First-principles data

orthorhombic BiAuO₃ in Pnma was studied in the study of doping limits (r²SCAN+rVV10, against HSE06's band edges), where its n-type doping limit below the conduction-band bottom equals 0.40 eV and its p-type doping limit above the valence-band top equals -0.28 eV.
rhombohedral KBiO₃ in R3̄ was studied in the study of doping limits (r²SCAN+rVV10, against HSE06's band edges), where its n-type doping limit below the conduction-band bottom equals -1.39 eV.
hexagonal MgZn₂O₃ in P6₁ was studied in the study of doping limits (r²SCAN, against HSE06's band edges), where its n-type doping limit below the conduction-band bottom equals -1.39 eV and its p-type doping limit above the valence-band top equals 0.13 eV.
Within the study of doping limits (r²SCAN+rVV10, against HSE06's band edges), cubic ordered Mg₀.₂₅Cd₀.₇₅Te in P4̄3m is found to have a n-type doping limit below the conduction-band bottom of -0.07 eV and a p-type doping limit above the valence-band top of 0.02 eV.